Simulation summary

LDA on r2SCAN+rVV10 geometries gives a shorted metal-ferroelectric-metal structure of Pca2_1 Hf<sub>0.5</sub>Zr<sub>0.5</sub>O<sub>2</sub>(001) with Mo(110) as top and bottom electrodes (8 cation planes thick, ordered alloy, at +1% biaxial strain, bcc Mo strained to fit the film, abrupt single-domain model, polarization counted from cubic fluorite) (remark: the same calculation in r2SCAN+rVV10 missed its lab check; includes any change in the interface's bonding) a Φ<sub>n</sub>(P away from electrode) − Φ<sub>n</sub>(P toward electrode) of 0.34 eV.
CCSD(T)//ωB97X-D3(BJ) gives the gas-phase dissociative electron attachment e⁻ + HO2 → OH⁻ + O (parent molecule: hydroperoxyl radical) (remark: not checked against measurements) a 0 K thermochemical threshold energy of 0.93 eV.
rev-vdW-DF2 on r2SCAN+rVV10 geometries gives one W atom on a free-standing trigonal-prismatic (1H) MoTe<sub>2</sub> monolayer missing one Te atom from its upper face (remark: not checked against measurements; from below, a trap on the path costs more to leave; assumes that the spin changes freely) an E<sub>a</sub> for penetration of the sheet from above, from the landing site of 4.98 eV and a through-layer migration barrier for an atom landing on the lower face, relative to its landing site of 0.19 eV.
r2SCAN ΔSCF on HSE06 geometries predicts that an O atom (bonded to 1 H at 0.96 Å, 2 Zn at 1.96 to 2.09 Å and 1 In at 2.22 Å; bonded to the added H; 2.9 Å into the amorphous InGaZn4O7 from the interface) at Si on Zn's site with added H (charge +3; 2.3 Å into the amorphous InGaZn4O7 from the interface) in a stack of amorphous Al2O3 on amorphous InGaZn4O7 (remark: atoms' shifts narrowly missed their lab check; one small model of the interface; includes a wider rearrangement of the stack) has a ΔBE (O 1s, same atom, with defect minus without) of 2.76 eV.
scalar-relativistic PBE0 predicts that a neutral K atom interacting with a neutral La atom in vacuum (lowest electronic state found, relative to the separate atoms) (remark: not checked against measurements) has a pair potential V(r) at r = 1.2 Å of 84.50 eV, a pair potential V(r) at r = 1.3 Å of 59.63 eV, a pair potential V(r) at r = 1.4 Å of 42.52 eV, a pair potential V(r) at r = 1.5 Å of 30.63 eV, a pair potential V(r) at r = 1.6 Å of 22.11 eV and a pair potential V(r) at r = 1.8 Å of 11.59 eV.
PBEsol (partly with r2SCAN force constants) + T-matrix and Boltzmann transport predicts that the point defect Be<sub>Ga</sub> in GaAs (charge -1, no free-carrier scattering, 1e20 defects/cm³) (remark: the same calculation in r2SCAN missed its lab check on dopants that give free carriers; the defect's scattering is probably a little low) has a 200 K lattice thermal conductivity of 43.6 W/m-K, a 400 K lattice thermal conductivity of 21.7 W/m-K and a 600 K lattice thermal conductivity of 14.1 W/m-K.
PBEsol gives oxygen at the Σ3 (112)[1-10] symmetric tilt grain boundary in fcc rhodium (one solute atom per 0.71 nm²) (remark: only its sign in r2SCAN was checked against measurements) a change in ideal work of separation per segregant atom, Rice-Wang thermodynamic model, segregant at its most favourable site on either fracture surface (negative if embrittling) of -2.58 eV.
CCSD(T)//ωB97X-D3(BJ) gives the gas-phase ion-pair formation e⁻ + NEt → H2CN⁺ (rearranged) + CH3⁻ + e⁻ (parent molecule: ethylnitrene) (remark: not checked against measurements) a 0 K thermochemical threshold energy of 8.21 eV.
HSE06-D3(BJ)//r2SCAN+rVV10 predicts that the reaction Si-H* + SnCl4 → Si-Cl* + SnHCl3 on Si(100)-2×1:H, with a single H on every dimer atom (1.18 nm² cell) (remark: not checked against measurements) has a reaction energy from the separated reactants to the adsorbed products of -0.70 eV, an energy of the separated products relative to the separated reactants of -0.26 eV and a gaseous product desorption energy of 0.43 eV.
r²SCAN predicts that a Zn atom (neighbours O at 1.89 and 1.90 Å; nearest metal Zn at 2.63 Å; 1.75 Å from the defect) with the most spin in its sphere at an O vacancy holding one H (charge 0; as H on metal; the missing O was bonded to 1 Ga and 3 Zn; nearest metals Zn at 1.6 Å, Zn at 1.7 Å, Zn at 1.8 Å, Zn at 3.5 Å and Zn at 3.5 Å) in amorphous indium gallium zinc oxide with an atomic ratio of In:Ga:Zn = 1:3:6 (remark: not checked against measurements; a learned potential made the glass; the isotropic part lacks core polarization; this form is never the stable one in HSE06) has a ⁶⁷Zn isotropic hf coupling of 451 MHz, a ⁶⁷Zn hyperfine coupling A<sub>xx</sub> (smallest-magnitude principal value) of 439 MHz, an intermediate-magnitude principal value of the ⁶⁷Zn hyperfine tensor of 443 MHz and a principal ⁶⁷Zn hyperfine coupling constant of largest magnitude of 471 MHz.
HSE06 on r2SCAN geometries predicts that an O atom (bonded to 4 In; 3.46 Å from the defect) at an O vacancy (charge +2; the missing O was bonded to 3 In; nearest metals In at 2.1 Å, In at 2.2 Å, In at 2.6 Å, In at 2.7 Å and Zn at 3.6 Å) in amorphous indium gallium zinc oxide with an atomic ratio of In:Ga:Zn = 3:1:2 (remark: such values missed their lab check; a learned potential made the glass) has a ¹⁷O quadrupole coupling constant (C_Q) of 4.24 MHz.
rev-vdW-DF2//r2SCAN+rVV10 gives the etch step (*NH)3SiF + HCl(g) → (*NH)2SiClF + *NH2 (HCl breaking the Si-N back bond; NH in place of three of the site's O neighbours) on α-cristobalite SiO2(101) with 4.9 single silanols per nm² (1.63 nm² cell) (remark: r2SCAN+rVV10 missed its lab check on barriers; a higher saddle may lie on the way; the saddle covers only a later part of the step) an energy barrier from the adsorbed state of 0.69 eV, a transition-state energy relative to the separated reactants of 0.23 eV and an effective activation energy E<sub>a</sub>,eff (largest uphill climb from any state to a later one) of 0.72 eV.
HSE06 gives LaRuGe (space group P4/nmm, No. 129) (r2SCAN structure) an average carrier speed at the Fermi level of 4.00 ×10⁵ m/s.
RPBE at r2SCAN's lattice gives the Cu<sub>Zn</sub>-H<sub>i</sub> complex in ZnO (charge 0, Cs symmetry, local vibrational mode: the 2nd highest of 4, a bend or wag of H across its bond to O) a vibrational frequency in the harmonic approximation of 819 1/cm.
LAK on r2SCAN geometries gives an O atom (bonded to 1 Ga and 3 Zn; 3.75 Å from the defect) at interstitial H (charge -1; as a hydroxyl; nearest metals Ga at 2.4 Å, Zn at 2.5 Å, In at 3.1 Å, Ga at 3.4 Å and Zn at 3.6 Å) in amorphous InGaZnO4 of low density (5.53 g/cm³) (remark: such values missed their lab check; a learned potential made the glass; metals trap two of the electrons, and in HSE06 such forms are almost never as stable as charge +1; includes a lasting rearrangement of the glass) a ¹⁷O quadrupole coupling constant (C_Q) of -2.21 MHz.
ωB97M-V//ωB97X-D3(BJ) predicts that gaseous guan (name: the neutral radical of the N,N'-diisopropyl-2-dimethylamidoguanidinato ligand) (remark: not checked against measurements) has a vertical IP of 8.17 eV, an adiabatic ionization potential with rearrangement of the cation of 5.43 eV, a vertical electron affinity of 1.79 eV and a negative-ion vertical detachment energy of 2.20 eV.
rev-vdW-DF2 predicts that RhCl(PF3)2 adsorbed at the Si-terminated (011) face of MnP-structured RhSi, with axes b < a < c (remark: this method missed its lab check on binding energies) has a harmonic ΔG<sub>ads</sub> at 200 °C, 10 Pa of -2.41 eV, a harmonic ΔG<sub>ads</sub> at 300 °C, 10 Pa of -2.13 eV and a harmonic ΔG<sub>ads</sub> at 400 °C, 10 Pa of -1.85 eV.
RPBE on rescaled PBEsol geometries predicts that the {100}-microfaceted close-packed step (A step) on the (111) surface of NiSi<sub>2</sub> (fluorite structure, unreconstructed, terrace ending in a whole Si-Ni-Si layer, one layer high, from the vicinal (112) surface with terraces 8.8 Å wide, third lowest-energy edge termination in PBEsol at midway chemical potentials, whose least coordinated atom is Ni with 4 neighbours, with 1 fewer Si atom per period than the crystal and its terraces would have) (remark: the same calculation in r2SCAN+rVV10 missed its lab check) has a step energy per repeat unit at the midpoint of the pure-element chemical potential limits of 704 meV, a ledge energy per unit length at the centre of the chemical potential window set by the pure elements of 181.8 meV/Å, a step formation energy per period in the Ni-rich limit (μ_Ni of pure Ni) of 470 meV and a step formation energy per period in the Si-rich limit (μ_Si of pure Si) of 938 meV.
DD-r2SCAN gives the point defect Ru<sub>Ga</sub> in GaN (net spin 0 μB at charge +1 and 1 μB at charge 0) a mass-weighted displacement ΔQ between charge states +1 and 0 of 1.49 amu^½ Å and a maximum displacement of any atom between the q = +1 and q = 0 geometries of 0.14 Å.
r²SCAN predicts that the C<sub>O</sub>-F<sub>O</sub> complex in ordered Hf<sub>0.5</sub>Zr<sub>0.5</sub>O<sub>2</sub> (space group Pc, No. 7) (polar orthorhombic phase, Hf and Zr in alternate (001) planes, charge +1, on the O site with 2 Zr at 2.04 to 2.16 Å and 1 Hf at 2.13 Å and the O site with 2 Hf at 2.04 to 2.13 Å and 1 Zr at 2.17 Å) (remark: such values missed their lab check) has an initial-state shift in O 1s core-electron binding energy (ΔCEBE) from its perfect-crystal value, for a single atom 1.9 Å from the defect center of 1.41 eV, an initial-state O 1s ΔBE referenced to the defect-free host (1 atom, distance to defect center 2.6 Å, algebraic minimum over 2 nonequivalent sites at that distance) of 0.20 eV, an O 1s BE shift vs. defect-free bulk in the initial-state approximation (single atom 2.6 Å from the defect centre, higher-valued of 2 environments at this distance) of 0.45 eV, an initial-state shift in O 1s core-electron binding energy (ΔCEBE) from its perfect-crystal value, for a single atom 3.1 Å from the defect center of 0.33 eV, an initial-state shift in O 1s core-electron binding energy (ΔCEBE) from its perfect-crystal value, for a single atom 3.2 Å from the defect center of 0.28 eV and an initial-state shift in O 1s core-electron binding energy (ΔCEBE) from its perfect-crystal value, for a single atom 3.3 Å from the defect center of 0.01 eV.
LC-ωPBE-D3(BJ)/SMD//B3LYP-D4 gives HF-induced Si–Si bond scission in the silicon model cluster Si(SiH<sub>3</sub>)<sub>2</sub>(OH)–SiH<sub>3</sub> in the aqueous phase (1 further explicit water, etchant at 1 mol/L, associative path) (remark: this method missed its lab check; no saddle was found, so a constrained structure stands in for it) a ΔG(TS2) vs. separated reactants (Si-Si breaks, H transfer, 25 °C) of 162.9 kJ mol⁻¹.
scalar-relativistic CCSD(T) gives a neutral Be atom interacting with a neutral Ne atom in vacuum (lowest electronic state found, relative to the separate atoms) (remark: not checked against measurements) a pair potential V(r) at r = 0.6 Å of 82.47 eV, a pair potential V(r) at r = 0.7 Å of 46.58 eV, a pair potential V(r) at r = 0.8 Å of 26.63 eV, a pair potential V(r) at r = 0.9 Å of 15.55 eV, a pair potential V(r) at r = 1 Å of 9.372 eV and a pair potential V(r) at r = 1.1 Å of 5.907 eV.
r2SCAN+rVV10 gives the reaction Si-H + HF → Si-F + H2 of one molecule with one Si-H bond in hydrogenated amorphous silicon-carbon alloy (a-SiC:H) with 42 at.% H (model composition Si<sub>40</sub>C<sub>44</sub>H<sub>60</sub>) (at one 1.49 Å bond picked for a low transition state, with the attacked Si bonded to H at 1.49, C at 1.85, C at 1.93 and C at 1.97 Å, and the leaving H to 1 Si, with the molecule beside it, before it reacts) (remark: the glass is a bond-switching model) a distance between the attacked Si and the leaving H of 1.52 Å, a distance of the molecule's fluorine atom from the attacked silicon atom of 3.17 Å, a r(F_mol···H_transferred) of 0.95 Å and a d(H_leaving–H_transferred) of 1.47 Å.
RPBE//r2SCAN+rVV10 predicts that the reaction AlCl3(py)* + 3 H* (on O) → Al vacancy holding 3 H + AlCl3(py)(g) (py = pyridine) at a top Al atom (originally bonded to 3 O) on bare (0001) surface of α-Al<sub>2</sub>O<sub>3</sub> (1.37 nm² cell) (remark: not checked against measurements; a state may be metastable) has a desorption energy of the etching product of 0.82 eV.
transition-state theory on ωB97M-V//r2SCAN+rVV10 gives the reaction N-H* + Hf(NMe2)4 → N-Hf(NMe2)3* + HNMe2 (Hf(NMe2)4 = tetrakis(dimethylamido)hafnium) at a full inhibitor layer of pivalic acid (bound by tBuCOOH + NH2* → C5H9O2* + NH3; 3.4 per nm²) on a-Si<sub>3</sub>N<sub>4</sub> surface bearing 4.3 NH<sub>2</sub> groups and 4.3 NH groups per nm² (1.16 nm² cell, gas at 10 Pa) (remark: not checked against measurements; from a constrained structure, not a true saddle; its edge-sharing tetrahedra may be unusually reactive; one patch of a glass that a learned potential made; the slab has a lower form; with estimated vibrations) a log10 k<sub>fwd</sub> (k<sub>fwd</sub> in s⁻¹, adsorbed reactant) at 250 °C of -77.3.
r2SCAN+rVV10 predicts that single Mo atom on suspended h-BN monolayer with a tetravacancy centred on one N whose 6 edge atoms are substituted by O (where it lands) has a q<sub>Bader</sub>(Mo) of 0.10 e, a Hirshfeld magnetic moment of Mo of 5.61 μB, a total spin magnetic moment of 6 μB, a distance of closest approach between Mo and O atoms of 3.13 Å and a distance of closest approach between Mo and B atoms of 3.44 Å.
ωB97X-D3(BJ) gives the reactant complex of the gas-phase insertion NbH3Cp2 + SiH2 → NbH2(SiH3)Cp2 (singlet) an entropy relative to the separated reactants at 298 K and 1 bar of -156.0 J/(mol K) and a Hirshfeld charge of the first reactant fragment of 0.36 e.
r2SCAN+rVV10 predicts that bis(ethylbenzene)molybdenum adsorbed on a full inhibitor layer of butylphosphonic acid (bound by BuPO3H2 → PC4H10O3* + ½ H2; 5.6 per nm²) on clean TiN(100) (1.78 nm² cell) has a d<sub>min</sub>(H_molecule–H_inhibitor) of 2.23 Å, a z(Mo, precursor) − z(top heavy atom, undisturbed layer) of 4.4 Å and a q<sub>Bader</sub> of the adsorbed molecule of 0.07 e.
HSE06 on r2SCAN geometries predicts that an O atom (bonded to 1 In and 2 Ga; 2.62 Å from the defect) at an O vacancy holding one H (charge +1; as H on metal; the missing O was bonded to 1 In, 2 Ga and 1 Zn; nearest metals Ga at 1.8 Å, In at 2.0 Å, Ga at 2.5 Å, Zn at 2.6 Å and Ga at 3.7 Å) in amorphous indium gallium zinc oxide with an atomic ratio of In:Ga:Zn = 1:2:1 (remark: such values missed their lab check; a learned potential made the glass) has a ¹⁷O quadrupole coupling constant (C_Q) of 6.02 MHz.
a collision-limit estimate on PBE0-D3(BJ) predicts that the gas-phase reaction WCl2(OiPr)4 → WCl(OiPr)4 + Cl (remark: not checked against measurements) has a common logarithm of an upper bound on the high-pressure-limit rate constant in s⁻¹ at 200 °C of -19.0, a common logarithm of an upper bound on the high-pressure-limit rate constant in s⁻¹ at 300 °C of -12.7 and a common logarithm of an upper bound on the high-pressure-limit rate constant in s⁻¹ at 400 °C of -8.3.
rev-vdW-DF2//r2SCAN+rVV10 predicts that the reaction [C6H13S]* + HfCl4 → Cl* + [C6H13S]HfCl3 at a full inhibitor layer of hexanethiol (bound by HexSH + OH* → C6H13S* + H2O; 4.2 per nm²) on OH-terminated amorphous HfO<sub>2</sub> (6.7 OH nm⁻²) (1.19 nm² cell) (remark: not checked against measurements; one patch of a glass that a learned potential made; other bonds change too; the separated products may be too high) has an energy of the separated products relative to the separated reactants of 0.41 eV.
HSE06 on r2SCAN geometries predicts that a Zn atom (bonded to 4 O at 1.96 to 2.06 Å) in a-InZnO (In:Zn = 1:1) (defect-free, quenched sample 4) (remark: such values missed their lab check; a learned potential made the glass) has a C_Q (e²qQ/h) of ⁶⁷Zn of 34.7 MHz.